{"compound": "interstitial O2 molecule in amorphous In-Ga-Zn oxide (In:Ga:Zn = 2:1:2)", "system": "EF = EC, O2 gas reference", "method": "HSE06 (relaxed in HSE06)", "remark": "a learned potential made the glass; not checked against measurements, and a related check on crystals missed; without dispersion", "standard deviation of the formation energy across sites adjacent to voids in charge state 0 [eV]": 0.44, "standard deviation of the formation energy across sites adjacent to voids in charge state -1 [eV]": 0.37, "standard deviation of the formation energy across sites adjacent to voids in charge state -2 [eV]": 0.33}
{"compound": "interstitial H2 molecule in amorphous In-Ga-Zn oxide (In:Ga:Zn = 5:1:6)", "system": "EF = EC, H2 gas reference", "method": "DD-PBE0", "remark": "a learned potential made the glass; not checked against measurements", "site-to-site standard deviation of the formation energy E_f of undissociated H2 beside voids (charge 0) [eV]": 0.13}
{"compound": "one added water molecule (whole or as two hydroxyls) in amorphous In-Zn oxide (In:Zn = 1:3)", "system": "Fermi level at the conduction band minimum, against water vapour", "method": "hybrid DFT (HSE06)", "remark": "a learned potential made the glass; not checked against measurements, and a related check on crystals missed; without dispersion", "standard deviation over sites beside voids of the formation energy (charge 0, as two hydroxyls) [eV]": 0.27}
{"compound": "interstitial H2 in low-density a-InGaZnO4 (5.53 g/cm³)", "system": "EF = EC, H2 gas reference", "method": "HSE06 (relaxed in HSE06)", "remark": "a learned potential made the glass; not checked against measurements", "site-to-site standard deviation of the formation energy E_f of undissociated H2 beside voids (charge 0) [eV]": 0.06}
{"compound": "interstitial O2 molecule in amorphous In-Ga-Zn oxide (In:Ga:Zn = 3:1:2)", "system": "EF = EC, O2 gas reference", "method": "HSE06 (relaxed in HSE06)", "remark": "a learned potential made the glass; not checked against measurements, and a related check on crystals missed; without dispersion", "standard deviation of the formation energy across sites adjacent to voids in charge state 0 [eV]": 0.66, "standard deviation of the formation energy across sites adjacent to voids in charge state -1 [eV]": 0.31, "standard deviation of the formation energy across sites adjacent to voids in charge state -2 [eV]": 0.39}
{"compound": "one added water molecule (whole or as two hydroxyls) in amorphous In-Ga-Zn oxide (In:Ga:Zn = 3:2:1)", "system": "Fermi level at the conduction band minimum, against water vapour", "method": "hybrid DFT (HSE06)", "remark": "a learned potential made the glass; not checked against measurements, and a related check on crystals missed; without dispersion", "standard deviation over sites beside voids of the formation energy (charge 0, as two hydroxyls) [eV]": 0.41, "standard deviation over sites beside voids of the formation energy (charge 0, as a whole molecule) [eV]": 0.25}
{"compound": "molecule of N2 occupying an interstice in an amorphous oxide of In and Zn in the atomic ratio 5:1", "system": "EF = EC, N2 gas reference", "method": "DFT (r2SCAN)", "remark": "a learned potential made the glass; not checked against measurements; without dispersion", "standard deviation of the formation energy across sites adjacent to voids in charge state 0 [eV]": 0.37}
{"compound": "one added water molecule (whole or as two hydroxyls) in amorphous In-Zn oxide (In:Zn = 1:5)", "system": "Fermi level at the conduction band minimum, against water vapour", "method": "HSE06 (relaxed in HSE06)", "remark": "a learned potential made the glass; not checked against measurements, and a related check on crystals missed; without dispersion", "standard deviation over sites beside voids of the formation energy (charge 0, as two hydroxyls) [eV]": 0.58, "standard deviation over sites beside voids of the formation energy (charge 0, as a whole molecule) [eV]": 0.64}
{"compound": "interstitial H2 molecule in amorphous In-Ga-Zn oxide (In:Ga:Zn = 1:3:6)", "system": "EF = EC, H2 gas reference", "method": "DFT (r2SCAN)", "remark": "a learned potential made the glass; not checked against measurements", "site-to-site standard deviation of the formation energy E_f of undissociated H2 beside voids (charge 0) [eV]": 0.10}
{"compound": "molecule of H2 occupying an interstice in an amorphous oxide of In and Ga in the atomic ratio 1:5", "system": "EF = EC, H2 gas reference", "method": "HISS", "remark": "a learned potential made the glass; not checked against measurements", "site-to-site standard deviation of the formation energy E_f of undissociated H2 beside voids (charge 0) [eV]": 0.07}
{"compound": "an interstitial O2 molecule in amorphous In2O3", "system": "Fermi level at the conduction band minimum, against O2 gas", "method": "hybrid DFT (HSE06)", "remark": "a learned potential made the glass; not checked against measurements, and a related check on crystals missed; without dispersion", "standard deviation of the formation energy across sites adjacent to voids in charge state 0 [eV]": 0.21, "standard deviation of the formation energy across sites adjacent to voids in charge state -1 [eV]": 0.43, "standard deviation of the formation energy across sites adjacent to voids in charge state -2 [eV]": 0.46}
{"compound": "interstitial O2 molecule in amorphous In-Ga-Zn oxide (In:Ga:Zn = 4:2:3)", "system": "EF = EC, O2 gas reference", "method": "hybrid DFT (HSE06)", "remark": "a learned potential made the glass; not checked against measurements, and a related check on crystals missed; without dispersion", "standard deviation of the formation energy across sites adjacent to voids in charge state -1 [eV]": 0.49, "standard deviation of the formation energy across sites adjacent to voids in charge state -2 [eV]": 0.73, "standard deviation of the formation energy across sites adjacent to voids in charge state 0 [eV]": 0.39}
{"compound": "an interstitial H2 molecule in amorphous Ga-Zn oxide (Ga:Zn = 1:5)", "system": "Fermi level at the conduction band minimum, against H2 gas", "method": "hybrid DFT (HSE06)", "remark": "a learned potential made the glass; not checked against measurements", "site-to-site standard deviation of the formation energy E_f of undissociated H2 beside voids (charge 0) [eV]": 0.10}
{"compound": "an interstitial N2 molecule in amorphous In-Ga-Zn oxide (In:Ga:Zn = 2:1:3)", "system": "Fermi level at the conduction band minimum, against N2 gas", "method": "HSE06 (relaxed in HSE06)", "remark": "a learned potential made the glass; not checked against measurements; without dispersion", "standard deviation of the formation energy across sites adjacent to voids in charge state 0 [eV]": 0.57}
{"compound": "interstitial N2 molecule in amorphous In-Ga-Zn oxide (In:Ga:Zn = 1:1:2)", "system": "EF = EC, N2 gas reference", "method": "HSE06 (relaxed in HSE06)", "remark": "a learned potential made the glass; not checked against measurements; without dispersion", "standard deviation of the formation energy across sites adjacent to voids in charge state 0 [eV]": 0.48}
{"compound": "interstitial H2O (molecular or as 2 OH) in a-In-Ga-Zn-O with In:Ga:Zn = 2:1:1", "system": "Fermi level at the conduction band minimum, against water vapour", "method": "DFT (r2SCAN)", "remark": "a learned potential made the glass; not checked against measurements, and a related check on crystals missed; without dispersion", "standard deviation over sites beside voids of the formation energy (charge 0, as two hydroxyls) [eV]": 0.24, "standard deviation over sites beside voids of the formation energy (charge 0, as a whole molecule) [eV]": 0.39}
{"compound": "an interstitial N2 molecule in amorphous In-Zn oxide (In:Zn = 1:2)", "system": "Fermi level at the conduction band minimum, against N2 gas", "method": "hybrid DFT (HSE06)", "remark": "a learned potential made the glass; not checked against measurements; without dispersion", "standard deviation of the formation energy across sites adjacent to voids in charge state 0 [eV]": 0.49}
{"compound": "molecule of N2 occupying an interstice in an amorphous oxide of In and Ga in the atomic ratio 3:1", "system": "EF = EC, N2 gas reference", "method": "HISS", "remark": "a learned potential made the glass; not checked against measurements; without dispersion", "standard deviation of the formation energy across sites adjacent to voids in charge state 0 [eV]": 0.24}
{"compound": "interstitial H2O (molecular or as 2 OH) in a-In-Ga-Zn-O with In:Ga:Zn = 1:1:4", "system": "Fermi level at the conduction band minimum, against water vapour", "method": "HSE06 (relaxed in HSE06)", "remark": "a learned potential made the glass; not checked against measurements, and a related check on crystals missed; without dispersion", "standard deviation over sites beside voids of the formation energy (charge 0, as two hydroxyls) [eV]": 0.15, "standard deviation over sites beside voids of the formation energy (charge 0, as a whole molecule) [eV]": 0.56}
{"compound": "interstitial H2 molecule in amorphous In-Ga-Zn oxide (In:Ga:Zn = 1:2:1)", "system": "EF = EC, H2 gas reference", "method": "DD-PBE0", "remark": "a learned potential made the glass; not checked against measurements", "site-to-site standard deviation of the formation energy E_f of undissociated H2 beside voids (charge 0) [eV]": 0.09}
{"compound": "an interstitial H2 molecule in amorphous In-Ga oxide (In:Ga = 2:1)", "system": "Fermi level at the conduction band minimum, against H2 gas", "method": "HSE06 (relaxed in HSE06)", "remark": "a learned potential made the glass; not checked against measurements", "site-to-site standard deviation of the formation energy E_f of undissociated H2 beside voids (charge 0) [eV]": 0.11}
{"compound": "molecule of H2 occupying an interstice in an amorphous oxide of Ga and Zn in the atomic ratio 1:1", "system": "EF = EC, H2 gas reference", "method": "DD-PBE0", "remark": "a learned potential made the glass; not checked against measurements", "site-to-site standard deviation of the formation energy E_f of undissociated H2 beside voids (charge 0) [eV]": 0.10}
{"compound": "molecule of H2 occupying an interstice in an amorphous oxide of In and Ga in the atomic ratio 1:2", "system": "EF = EC, H2 gas reference", "method": "DD-PBE0", "remark": "a learned potential made the glass; not checked against measurements", "site-to-site standard deviation of the formation energy E_f of undissociated H2 beside voids (charge 0) [eV]": 0.11}
{"compound": "one added water molecule (whole or as two hydroxyls) in amorphous In-Ga oxide (In:Ga = 1:1)", "system": "Fermi level at the conduction band minimum, against water vapour", "method": "HSE06 (relaxed in HSE06)", "remark": "a learned potential made the glass; not checked against measurements, and a related check on crystals missed; without dispersion", "standard deviation over sites beside voids of the formation energy (charge 0, as two hydroxyls) [eV]": 0.23, "standard deviation over sites beside voids of the formation energy (charge 0, as a whole molecule) [eV]": 0.29}